Simulation summary

Task: estimate the r2SCAN+rVV10 result for Br substituting for Te (site 3 of 3) in GeBi4STe6 (P-3m1) (1 in 18).
Answer: unit cell dimension a 4.339 Å, c 23.86 Å, mean distance between the dopant and its 6 nearest neighbours 3.229 Å and relative variation of the volume per atom 0.747 %

Task: estimate the r2SCAN result for a substitutional Ge impurity at the Al site in Al2 K1 Na1 Si2 (P4mm, tetragonal) (1 of 16 replaced) (remark: doubtful: the k-mesh, or the interpolation on it, may be too coarse).
Answer: unit cell dimension a 4.172 Å, c 8.052 Å, mean distance between the dopant and its 4 nearest neighbours 2.551 Å and relative variation of the volume per atom 0.134 %